Calculated properties

## wurtzite CoO(0001) with 5.7 bridging OH per nm² (a model of cobalt's native oxide) versus methylated amorphous SiO2 (a model of SiOCH), with 2.8 Si-CH3 and 1.4 OH per nm², initial uptake of bis(ethylcyclopentadienyl)ruthenium after the inhibitor butanethiol (100 Pa; a layer with a one-molecule gap in each cell wherever it stays), partial pressure of the precursor: 10 Pa
transition-state theory on rev-vdW-DF2//r2SCAN+rVV10 (no better than guessing on published processes) results
remark: this method missed its lab check on sticking probabilities; first steps on ideal surfaces, not a film's selectivity; one patch of a glass that a learned potential made; the limits are for a further step that takes 1 s or no time; the slab may have a lower form; this approach missed its lab check on selectivity; this method nearly closes the oxide's gap; uptake on SiOCH may be too high; uptake on oxidised Co may be too low
lower-bound log₁₀ uptake-rate ratio, oxidised Co/SiOCH, at 150 °C: -19.1
upper limit of the common logarithm of the ratio of the uptake rate on oxidized cobalt to that on SiOCH at 150 °C: -16.2